DFT results

Within DFT (PBEsol), Cd2ZnSb2 (No. 156) (same cell size and shape as Mg2ZnSb2) is found to have a DOS near EF (about ±0.2 eV) of 0.329 states/eV per atom.